Calculations on Zr2RuGe [P21/m] with AM05 (remark: doubtful: it includes the strain energy of another functional's geometry) yield a formation enthalpy of -0.64 eV per atom.

With PET-OMAD-S (machine-learned potential), we obtain for Pt$_{5}$Pb [Cmmm, No. 65] a formation enthalpy of -0.02 eV per atom.

With HSE, we obtain for Ag$_{3}$TaSe$_{2}$Te$_{2}$ [Cmm2, No. 35] (remark: doubtful: it includes the strain energy of another functional's geometry) a formation enthalpy of -0.45 eV per atom.

With HSE, we obtain for MgScMoO$_{4}$ [Imma, No. 74] a formation enthalpy of -2.56 eV per atom.